Calculated properties

r2SCAN+rVV10 run on Ti(0001) on ZrRu(111) finished: work of separation = 4.89 J/m², shortest distance across = 2.30 Å, contact potential = 0.445 eV
r2SCAN+rVV10 run on Sr2Ru3O10(110) on hexagonal MoTe2(0001) finished: shortest distance across = 2.76 Å, interface dipole = 0.494 eV